indium(III) arsenide, vanadium replacing indium by DD-RSH-CAM (remark: this method missed its lab check) -> only stable charge state 0.00 e
Si3N4 on the polar planes of Al0.25Ga0.75N, Si atom (bonded to 3 N at 1.81 to 1.83 Å and 1 Si at 2.44 Å; 1.8 Å from the defect's centre; 1.2 Å into the amorphous Si3N4 from the interface at the N face (000-1) of Al0.25Ga0.75N) at an N vacancy (charge -1; 1.8 Å into the amorphous Si3N4 from the interface at the N face (000-1) of Al0.25Ga0.75N) in a stack by PBEsol ΔSCF on HSE06 geometries (remark: atoms' shifts narrowly missed their lab check; one small model of the interface; the frozen core made Si's shifts 12% too large in test molecules) -> XPS binding-energy shift of Si 2p from the same atom's defect-free value -1.11 eV, Si 2p ΔBE, initial-state part (with defect minus without, same atom) -0.77 eV, core-hole screening contribution to the Si 2p shift with respect to the same atom in the absence of the defect -0.34 eV
beta-silicon nitride, complex of boron replacing silicon and boron replacing silicon (BSi–BSi), charge -1, spin 1/2, about Cs symmetry, nucleus: B with 4 N at 1.59 to 1.71 Å, part of the defect, 1.71 Å from the atom with the most spin by r²SCAN on HSE06 geometries (remark: in a test radical the isotropic part was over 25% off the all-electron value) -> ¹¹B isotropic HFCC -20.6 MHz, axial part b of the boron-11 hyperfine tensor (where A∥ = a + 2b) 1.71 MHz
H loss from adsorbed N2H4 to give NH2NH* and H* on Mo(110) after preadsorption of 2.3 C5H5 per nm², supercell area of 1.75 nm² by harmonic transition-state theory on RPBE//rev-vdW-DF2 (remark: the barrier may be too high, as the path starts above the reactants' lowest state; any barrier to entering the layer is left out) -> base-10 logarithm of the reaction probability per incident gas molecule at 300 °C, if not blocked by the layer -8.6